Computed values

electron-impact dissociative attachment of TiF2Cl gas forming TiF2 and Cl⁻ was studied in CCSD(T)//ωB97X-D3(BJ) (remark: not checked against measurements), where its minimum energy thermochemically required for the reaction at 0 K equals 1.36 eV.